crystal, symmetry, case, theory, remark, result
tetragonal Ba2TiSnO6, No. 123, "ordered, space group P4/mmm, 67% unlike pairs", HSE06, -, ρ_calc 6.711 g/cc; mean NN distance 2.166 Å
trigonal CsMnVF6, No. 162, -, PBEsol, -, heat of formation -2.64 eV per atom
hexagonal KSrSb, No. 194, -, SCAN+rVV10, -, heat of formation -0.90 eV per atom
monoclinic CrTa4ZrB6, No. 10, -, HSE12s, -, "near-Fermi-level density of states (DOS, window half-width ≈ 0.4 eV) 0.193 states/eV per atom"
monoclinic C10H4N2S2, No. 14, -, HSE06+D3(BJ), -, theoretical band gap E_g 2.69 eV
FeCo4Zn5, P4/mmm, -, SevenNet-l3i5 (machine-learned potential), doubtful: it relaxed to a cell whose proportions differ from the given one's by over 8%; without LO-TO splitting, highest Γ-point phonon frequency 298 cm⁻¹
tetragonal Cr7Ga, No. 139, -, LDA, -, theoretical band gap E_g 0.00 eV
monoclinic BaCaN4, No. 5, -, PET-MAD-S 1.6 (machine-learned potential), -, average volume per atom 15.6 Å^3/atom
CaCuAs, P-6m2, -, SCAN+rVV10, -, average volume per atom 19.9 Å^3/atom
orthorhombic Ti5W3CN3, No. 44, P = 2 GPa, r2SCAN, -, "near-Fermi-level density of states (DOS, window half-width ≈ 0.4 eV) 0.578 states/eV per atom"
tetragonal Co3Bi, No. 139, -, r2SCAN, -, "near-Fermi-level density of states (DOS, window half-width ≈ 0.2 eV) 0.523 states/eV per atom; average Fermi velocity 4.060 10⁵ m/s; spin polarization P close to the Fermi level -34.92 %; isotropic shear modulus μ (Hill approximation) 28.33 GPa; Hill-averaged Young's modulus 78.85 GPa; elastic constant C11 193.2 GPa"
tetragonal Pb5S4Se, No. 87, -, r2SCAN, -, theoretical band gap E_g 0.69 eV
In2B3P4Sb, Cm, -, PET-MAD-S 1.6 (machine-learned potential), -, average volume per atom 17.6 Å^3/atom
Mn2MoS2Se4, P3m1, -, HSE06, -, "near-Fermi-level density of states (DOS, window half-width ≈ 0.2 eV) 0.174 states/eV per atom; spin polarization P close to the Fermi level 99.92 %; maximum site-projected spin moment 3.776 Bohr magnetons"
tetragonal IrRhGe4, No. 123, -, HSE06, -, "near-Fermi-level density of states (DOS, window half-width ≈ 0.2 eV) 0.289 states/eV per atom"
Co3CuNi4, Cm, +1.5% biaxial strain in the (001) plane, r2SCAN, -, lattice parameter a 16.47 Å; unit cell dimension b 2.485 Å; cell parameter along the c axis 4.301 Å; ρ_calc 9.010 g/cc; mean NN distance 2.451 Å; minimum first-shell distance around Co 2.411 Å